First-principles data

| Compound | Space group | Functional | Remark | net magnetization [Bohr magnetons per atom] |
|---|---|---|---|---|
| Ag4P2O7 | Fmm2 | r2SCAN | - | 0.00 |
| Na4SiSe4 | P42/nmc | r²SCAN+rVV10 | - | 0.00 |
| Sc3RhSi3 | C2/m | r2SCAN | - | 0.00 |
| Li3Mn4O8 | C2/m | r²SCAN+U | the magnetic order is undecided | 0.00 |
| Na2CrOsO6 | Fm-3m | r2SCAN | - | 0.19 |
| K2Sr(O2)2 | P-4m2 | r2SCAN | - | 0.00 |
| YbPt | Pm-3m | r2SCAN | - | 0.19 |
| Fe2SbO6 | P-421m | r2SCAN | - | 0.00 |
| CrMnSn4 | P4/nbm | r2SCAN | - | 0.00 |
| Cs2Rb2IrO4 | C2/m | r2SCAN | - | 0.00 |
| Li7Ni2Rh5B4 | Cmmm | r2SCAN | - | 0.00 |
| TlAgSe | Pnma | r2SCAN | - | 0.00 |
| KNbSe3 | P21 | r2SCAN | - | 0.00 |
| NaMgBO3 | C2/c | r2SCAN | - | 0.00 |
| chalcopyrite ZnSiP2 | I-42d | r²SCANh | - | 0.00 |
| InCl | Fm-3m | r2SCAN | - | 0.00 |
| MnFeScTe3 | P-6c2 | r2SCAN | - | 0.00 |
| BaSO3 | P21/m | PBE | - | 0.00 |
| CoMnF6 | C2/c | r²SCAN+U | - | 0.00 |
| CsAgTe | Cmcm | r²SCAN+rVV10 | - | 0.00 |
| Lu3AuO | Pm-3m | r2SCAN | - | 0.00 |
| NaGaO2 | I-42d | HSE06 | - | 0.00 |
| KCo3GeAs2 | Fmmm | r2SCAN | - | 0.00 |
| LiMnPdSi | F-43m | r2SCAN | - | 1.01 |
| RbBi2IF6 | C2/m | r²SCAN+rVV10 | - | 0.00 |
| Sr2TaO4 | I4/mmm | r2SCAN | - | 0.00 |
| Ni2ZnGa2Bi | P-3m1 | PBE | - | 0.00 |
| Rb2NiMnCl6 | P4/mmm | r²SCAN+U | - | 0.00 |
| LiMo2S4F | R-3m | r²SCAN+rVV10 | - | 0.00 |
| CeY2O5 | Cm | r2SCAN | - | 0.00 |
| NaPrTe2 | Fd-3m | r2SCAN | 4f moments left out | 0.00 |
| RbCoF4 | Cmcm | r²SCAN+U | - | 0.00 |